compound & space group & system & theory & remark & electron work function W, mean of the top and bottom sides [eV] \\
\hline
Rh & Fm$\bar{3}$m & free-standing (111) nanofilm (thickness 3.08 nm), slab of 14 atomic layers, ordered H adlayer (8 atoms/nm²) on the top surface & RPBE on rescaled r2SCAN geometries & this method missed its lab check on elements' work functions & 5.02 \\